Computed values

Task: estimate the r2SCAN result for the (112̄0) face of Pb₃S₃SeSn [R3m] (t_film = 10.4 Å) (remark: doubtful: the cell's symmetry or starting geometry may have kept it from a lower structure).
Answer: ionization energy 4.55 eV

Q: What does SevenNet-0 (machine-learned potential) give for HgN₂V₁₂Zn₃ [I4mm]?
A: The E_f is -0.29 eV atom⁻¹.

Task: estimate the r2SCAN result for a neutral Sc vacancy in BiScZr [I4/mmm] (supercell size: 30 atoms).
Answer: mean density of states in a window of roughly ±0.4 eV centred on EF 0.918 states/eV per atom

Q: What does HSE06 give for the (100) face of Au₃Cu₄Rh [C2/m] (t_film = 10.0 Å)?
A: The WF is 4.81 eV.